First-principles data

Calculations on SiBrCH3 adsorbed on Si-terminated C54-TiSi2(111) with r2SCAN+rVV10//rev-vdW-DF2 (remark: the same calculation in rev-vdW-DF2 missed its lab check) yield a ΔE$_f$ [CH$_4$(g)/SiH$_4$(g)/HBr(g)/H$_2$(g) reference] of -1.17 eV.

Calculations on tBuCOOH adsorbed on hydroxylated α-Al2O3(0001), with 15.3 bridging OH per nm² (molecular adsorption, coverage 0.73 nm⁻²) with rev-vdW-DF2//r2SCAN+rVV10 (remark: not checked against measurements) yield an adsorption energy (negative if bound) of -1.03 eV.

With rev-vdW-DF2, we obtain for the reaction Ru(C2H5)Cp(CO)2* + H* → Ru(C2H5)(CO)2* + CpH* on Ru(10-15) (remark: this method puts whole depositions too far uphill) a ΔE$_{rxn}$ (species adsorbed separately) of -1.45 eV.

With HSE06 on r2SCAN geometries, we obtain for an H atom (of a hydroxyl; nearest O at 0.972 and 2.59 Å; its O has Zn at 2.06 Å (which has 4 O), In at 2.24 Å (6 O), In at 2.30 Å (6 O)) at interstitial H (charge -1; as a hydroxyl; nearest metals Zn at 2.5 Å, In at 2.6 Å, In at 2.7 Å, In at 3.4 Å and In at 3.6 Å) in non-crystalline In–Ga–Zn oxide with [In]:[Ga]:[Zn] = 10:1:1 (remark: such values missed their lab check, which had only other elements; a learned potential made the glass; it may ionize in a larger cell; metals trap two of the electrons, and in HSE06 such forms are almost never as stable as charge +1; includes a lasting rearrangement of the glass) a ²H quadrupole coupling constant C_Q of 0.287 MHz and a quadrupolar asymmetry parameter η$_Q$ of 0.03.

Calculations on a surface Si atom (bonded to 3 Co and 3 Si, and to C of the adsorbate; level with the adsorbate-free surface's top heavy atom; one of 2 alike) beside reacted AlEt3 (split into C2H5Al (on Co and Si) and 2 × C2H5 (on Si)) on bare CoSi2(111), ending in a Si-Co-Si trilayer (coverage 0.91 per nm²) with RPBE ΔSCF on r2SCAN+rVV10 geometries (remark: its lab check passed, but had no case like this; other products may be lower) yield a Si 2p3/2 core-level binding energy relative to E$_F$ (calibrated against one experimental peak) of 99.15 eV and a ΔBE(Si 2p3/2) vs. the substrate peak of -0.34 eV.

With PBEsol + Kubo-Greenwood, we obtain for randomly located oxygen interstitial defects (O_i) in nickel disilicide (Fm$\bar{3}$m) (12.1 defects per 100 lattice sites, static lattice, directionally averaged) (remark: not checked against measurements; many defects may have changed form on relaxing; not fully relaxed) a residual (zero-temperature) resistivity of 212 μΩ cm and a residual resistivity per unit defect concentration of 18 μΩ cm per % of sites.

Calculations on an isolated pair of neutral Ge and Pb atoms (lowest electronic state found) with scalar-relativistic r2SCAN yield a HOMO level at 0.8 Å separation of -2.81 eV, a HOMO level at 0.9 Å separation of -5.64 eV, a HOMO level at 1 Å separation of -7.37 eV, a HOMO level at 1.1 Å separation of -6.99 eV, a HOMO level at 1.2 Å separation of -6.69 eV and a HOMO level at 1.3 Å separation of -6.45 eV.

Calculations on the gas-phase dissociation Ge(allyl)Cl3⁻ → Ge(allyl)Cl2 + Cl⁻ with ωB97M-V//ωB97X-D3(BJ) (remark: not checked against measurements) yield a fragmentation energy at 0 K of 1.75 eV.

With r2SCAN on HSE06 geometries, we obtain for C on Si's site in alpha-quartz SiO2 (P3221) (charge +1, spin 1/2, about C1 symmetry, nucleus: Si with 4 O at 1.60 to 1.66 Å, 1.66 Å from the atom with the most spin) a Voronoi spin population of the atom of -0.007 electrons.

With r2SCAN meta-GGA, we obtain for Si dangling bond with mixed Ge/O/Si backbonding near the interface of a HfO$_2$/SiO$_2$ stack on Si$_{0.5}$Ge$_{0.5}$(001) pseudomorphic to Si (0.6 Å into the Si0.5Ge0.5 from interface 1, the upper (001) face of Si0.5Ge0.5 against SiO2, Fermi level at the VBM of Si0.5Ge0.5, against H2 molecules) (remark: one site in one model; not checked against measurements) an E$_{form}$(q = +1) with respect to the H-passivated site of 1.48 eV, an E$_{form}$(q = 0) with respect to the H-passivated site of 1.22 eV and an E$_{form}$(q = -1) with respect to the H-passivated site of 1.81 eV.

With LAK on r2SCAN geometries, we obtain for an O atom (bonded to 4 In; 3.27 Å from the defect) at an O vacancy (charge 0; the missing O was bonded to 3 In; nearest metals In at 1.7 Å, In at 2.0 Å, In at 2.6 Å, Zn at 3.3 Å and In at 3.6 Å) in non-crystalline In–Ga–Zn oxide with [In]:[Ga]:[Zn] = 3:1:1 (remark: such values missed their lab check; a learned potential made the glass) a nuclear quadrupole coupling constant C_Q of ¹⁷O of -2.28 MHz.

With r2SCAN+rVV10, we obtain for the defect-pyrochlore polymorph of SrGeO$_3$ (stress-free, space group Fd-3m) (remark: not checked against measurements; the defect-pyrochlore cell's phonons weren't tested) a shortest cell length of 10.007 Å, an intermediate unit-cell length of 10.007 Å, a length of the longest unit-cell vector of 10.007 Å, a cell volume per formula unit of 62.62 Å³ and a maximum displacement from an ideal lattice site of 0.09 Å.

Calculations on an O atom (bonded to 1 In, 1 Ga and 2 Zn; 3.28 Å from the defect) at an O vacancy (charge +2; the missing O was bonded to 1 Ga and 2 Zn; nearest metals Zn at 2.1 Å, Zn at 3.1 Å, Zn at 3.3 Å, Zn at 3.4 Å and In at 3.4 Å) in low-density non-crystalline InGaZnO$_4$ (mass density 5.24 g/cm³) with LAK on r2SCAN geometries (remark: such values missed their lab check; a learned potential made the glass; includes a lasting rearrangement of the glass) yield a nuclear quadrupole coupling constant C_Q of ¹⁷O of 1.25 MHz.

Calculations on NaNbO$_3$ (4H) (stress-free, space group Cc) with r2SCAN+rVV10 (remark: not checked against measurements; functionals give different forms of the 4H hexagonal cell; the 4H hexagonal cell's phonons weren't tested) yield a shortest cell length of 5.634 Å, an intermediate unit-cell length of 5.634 Å, a length of the longest unit-cell vector of 9.703 Å, a cell volume per formula unit of 65.66 Å³ and a maximum displacement from an ideal lattice site of 1.16 Å.

Calculations on an O atom (bonded to 3 In at 2.04 to 2.11 Å) in non-crystalline In–Ga–Zn oxide with [In]:[Ga]:[Zn] = 2:2:1 (undefected host, quenched structure no. 4) with r2SCAN with semicore states (remark: such values missed their lab check; a learned potential made the glass) yield a nuclear quadrupole coupling constant C_Q of ¹⁷O of 3.26 MHz.

Calculations on a C atom (bonded to 3 H and Al; 0.2 Å below the adsorbate-free surface's top heavy atom) of intact adsorbed AlMe2(OiPr) on amorphous HfO2 with 6.7 OH per nm² (coverage 0.84 per nm²) with PBEsol ΔSCF on r2SCAN+rVV10 geometries (remark: its lab check passed, but had no case like this; one small patch, and a learned potential made the glass) yield a binding energy E$_b$ of the carbon 1s level with respect to the vacuum level of the surface without adsorbates (calibrated to one measured line) of 287.82 eV.

With r2SCAN on rescaled PBEsol geometries, we obtain for cobalt metal (Fm$\bar{3}$m) (remark: not checked against measurements) a bulk Sharvin conductance per unit area in the [10$\bar{1}$] direction at room temperature of 1.30 ×10¹⁵ S/m².

With r2SCAN meta-GGA, we obtain for an In atom (bonded to 6 O; 2.63 Å from the defect) at interstitial H (charge +1; as a hydroxyl; nearest metals Ga at 2.4 Å, In at 2.5 Å, Ga at 2.5 Å, In at 2.5 Å and In at 2.6 Å) in amorphous In-Ga oxide (In:Ga = 3:1) (remark: not checked against measurements; a learned potential made the glass; the structure isn't a minimum in HSE06; without the cell's charged background, about 0.2 eV higher per unit of positive charge; with the core hole its sign may differ) an In 1s BE shift (initial state only) vs. mean In BE of the defect-free film of 0.11 eV and an initial-state In 1s core-level binding energy shift relative to the same atom in the defect-free structure of 0.35 eV.

Calculations on a freestanding Hf$_{0.5}$Zr$_{0.5}$O$_2$ membrane with (001) faces and 7 cation layers, derived from the tetragonal P42/nmc polymorph (3.6 x 3.6 x 5.2 Å reference cell for hkl, interleaved Hf and Zr planes, uncovered surfaces) with r2SCAN on r2SCAN+rVV10 geometries (remark: not checked against measurements) yield a surface energy (mean of both faces) of 1.43 J m-2, an energy with respect to the bulk monoclinic (P21/c) phase of 439.7 meV per cation, a bulk energy of the parent phase with respect to monoclinic P21/c bulk of 113.7 meV per cation and a magnitude of the vacuum-level offset between the two faces of 0.01 eV.

With B3LYP-D4/C-PCM with no outer waters, we obtain for the monoanion [As(C$_2$O$_4$)(OH)$_4$]⁻ in water solution (octahedral, singlet, ligand bound by 2 carboxyl O; ligand, in any protonation state: oxalate) a bond distance between the arsenic centre and the carboxyl O donor atom of 1.967 Å, a min. bond length (As-OH) of 1.800 Å and a d$_{max}$(As–OH) of 1.816 Å.

With LAK on r2SCAN geometries, we obtain for an O atom (bonded to 3 Ga; 2.90 Å from the defect) at an O vacancy holding two H (charge +2; as one H on metal and a hydroxyl; the missing O was bonded to 3 Ga; nearest metals Ga at 1.8 Å, Ga at 1.8 Å, Ga at 2.6 Å, Ga at 3.1 Å and Ga at 3.5 Å) in amorphous-phase Ga$_2$O$_3$ (remark: such values missed their lab check; a learned potential made the glass) a nuclear quadrupole coupling constant C_Q of ¹⁷O of 5.71 MHz.

With RPBE//rev-vdW-DF2, we obtain for the reaction MoO2Br* → MoOBr* + O* on Si-terminated hexagonal MoSi2(10-11) (remark: no saddle, as the path falls straight to the products) a peak energy of the proposed reaction pathway with respect to the adsorbed reactant of 0.97 eV.

Calculations on the homogeneous gas reaction in which Ni(PF$_3$)$_3$ oxidatively adds SiH$_2$Cl$_2$ to afford Ni(SiH$_2$Cl)Cl(PF$_3$)$_3$ with ωB97X-D3(BJ) (remark: a species has a lower, rearranged form) yield a Si···Cl separation in the product after cleavage of this bond of 4.44 Å, a Mayer bond order of the broken Si-Cl bond in the product of 0.04, an interatomic distance R(Ni-Si) of the newly created bond in the product of 2.22 Å, a Ni-Si Mayer BO (bond formed, product) of 0.82, an interatomic distance R(Ni-Cl) of the newly created bond in the product of 2.23 Å and a Ni-Cl Mayer BO (bond formed, product) of 0.79.

Calculations on a vacancy of In in bixbyite In2O3 (Ia-3) (charge +2, spin 3/2, on the In site with 6 O at a mean 2.19 Å, about C2 symmetry, nucleus: In with 6 O at 2.13 to 2.23 Å, 2.18 Å from the atom with the most spin, mean of 2 alike) with r2SCAN on HSE06 geometries (remark: a lower, rearranged state exists; the state is in doubt; the ground state is unsure) yield an indium-115 quadrupole coupling constant eQV_zz/h of 147 MHz and a Voronoi spin population of the atom of -0.007 electrons.

Calculations on Si_Se defect in a free-standing InSe monolayer with HSE06 hybrid DFT (remark: such sites, shapes and spins missed their lab check) yield a M$_{tot}$ (spin only, q = +2) of 0.0 Bohr magnetons, a Si–In bond length to the nearest neighbor (q = +2) of 2.52 Å, a Bader charge of the Si atom in charge state +2 of -0.44 e, a M$_{tot}$ (spin only, q = +1) of 1 Bohr magnetons, a Si–In bond length to the nearest neighbor (q = +1) of 2.51 Å and a Bader charge of the Si atom in charge state +1 of -0.43 e.

With r2SCAN-D4//ωB97X-D3(BJ), we obtain for the gas-phase dissociative ionization e⁻ + CoCp(C2H4)2 → CoCp(C2H4)⁺ + C2H4 + 2 e⁻ (remark: not checked against measurements; the double hybrid and the other functionals disagree) a reaction threshold energy from thermochemistry at 0 K of 7.98 eV.

Calculations on a surface O atom (bonded to H and Zn, and to In of the adsorbate; donating an H bond to O; 0.5 Å above the adsorbate-free surface's top heavy atom) beside the adsorbed product of the step O-H* + InMe3 → O-InMe2* + CH4 on hydroxylated wurtzite ZnO(0001), with 5.6 bridging OH per nm² (coverage 0.92 per nm²) with PBEsol ΔSCF on r2SCAN+rVV10 geometries (remark: its lab check passed, but had no case like this; the slab has an unscreened polarization field; the slab's own field lowers the top's lines by roughly 0.2 eV against the substrate's; the product may have lower forms) yield a binding energy E$_b$ of the oxygen 1s level with respect to the vacuum level of the surface without adsorbates (calibrated to one measured line) of 534.12 eV and a ΔBE(O 1s) vs. the substrate peak of 0.60 eV.

Calculations on the dissociative (e,2e) ionization of gas-phase SnCl$_3$(NH$_2$) to NH$_2$⁺ and neutral SnCl$_3$ with B2GP-PLYP-D3(BJ)//ωB97X-D3(BJ) (remark: not checked against measurements) yield a reaction threshold energy from thermochemistry at 0 K of 14.06 eV.

Calculations on molybdenum incorporated at one Al lattice site 4.7 Å beneath the Al-terminated (001) surface of CuAl$_2$ (θ) with RPBE on rescaled rev-vdW-DF2 geometries (remark: the same calculation in rev-vdW-DF2 missed its lab check on pure metals) yield a substitutional formation energy E$_{form}$ (Mo supplied by solid molybdenum, Al removed to solid aluminum) of 0.69 eV.

With r2SCAN+rVV10, we obtain for a surface Zr atom (bonded to 7 O, and to O of the adsorbate; 1.9 Å below the adsorbate-free surface's top heavy atom) beside reacted H2O2 (split into HO2 (on Zr) and H (on O)) on hydroxylated ($\bar{1}$11) surface of monoclinic ZrO$_2$ with 4.5 bridging OH groups per nm² (adsorption density 0.75 nm⁻²) (remark: other products may be lower) a minimum bond distance r$_{min}$(Zr–O) of 2.05 Å, a longest Zr–O bond of 2.27 Å and a bond length between surface Zr and adsorbate O of 2.77 Å.

With HISS, we obtain for a Si dangling bond with three Si back-bonds in the near-interface region of Si(001) covered by Al$_2$O$_3$ (0.9 Å into the Si from interface 1, the upper (001) face of Si against Al2O3, total charge +1, reaction: Si-H + H on an anion → bare Si + H2) (remark: one path at one site in one model; the end was held apart, and is no minimum; the same calculation in HSE06 missed its lab check) an E$_{FS}$ − E$_{IS}$ of 2.19 eV.

With PBE0-D3(BJ)//ωB97X-D3(BJ), we obtain for the gas-phase dissociative ionization e⁻ + AsMe2 → AsMe⁺ + CH3 + 2 e⁻ (remark: not checked against measurements) a reaction threshold energy from thermochemistry at 0 K of 11.14 eV.